Formula & Space group & System & Theory & me* [m_0] \\
\hline
Na2SeO3 & P321 & +2.25% biaxial strain in the (0001) plane, other dimensions held & DFT (PBEsol) & 1.15 \\